First-principles data

Task: estimate the PET-OMat-S (machine-learned potential) result for a neutral aluminum-site vacancy in LaZn$_2$Al$_2$ [I4/mmm, no. 139] (25-atom cell, chemical potentials of the pure elements).
Answer: formation energy 1.65 eV

Task: estimate the PET-OMAD-S+D3(BJ) (machine-learned potential) result for a neutral Cd vacancy (site 4 of 5) in Cd5Zn3Se8 [Cm] (32-atom cell, from the pure elements).
Answer: formation energy 2.86 eV